Computed values

formula; space group; system; method; remark; result
nickel stannate; No. 148; -; HSE06; -; energy of formation -1.56 eV per atom
InIr2O6; P21/m; interstitial Ga; r2SCAN; may include the filling of a band; binding energy of one added Ga atom 1.61 eV
BiSbSi2Te6; R3; -; HSE06 with spin-orbit coupling; -; computed band gap 0.48 eV
Ag2InBSe4; No. 82; -; DD-r2SCANH with spin-orbit coupling; -; computed band gap 1.69 eV
Ti7V(CO3)16; No. 2; -; r2SCAN; -; "shear modulus 27 GPa; Young's modulus 66 GPa"
1T-RhTe2; P-3m1; -; r2SCAN+rVV10; -; "depth of a free layer's highest filled level below the vacuum's 5.20 eV; step in the vacuum level across a free layer 0.00 eV; computed excess of a free layer's band gap over the crystal's 0.00 eV; net moment of a free layer 0 μB per nm²; exfoliation energy 44.7 meV/Å²"
Rb2NaYCl6; No. 225; -; DD-r2SCANH with spin-orbit coupling; -; computed band gap 8.52 eV
NaY(SeO4)2; No. 82; -; HSE06; -; computed least direct gap 5.78 eV
MgZn4Te5; No. 82; -; r2SCAN+rVV10; -; volume 29.1 Å³ per atom
HfNbSi; No. 139; (001)-oriented surface; r2SCAN; -; surface energy 2.10 J/m²
Rb3TaO4; Pnma; -; r2SCAN; -; electronic permittivity by r2SCAN 2.61
Ag2InGaS4; No. 82; -; an optimally tuned hybrid (PBE-based); -; "tuned share of exact exchange at short range 27.1 %; spread of the Wannier function that it's tuned on 2.17 Å²"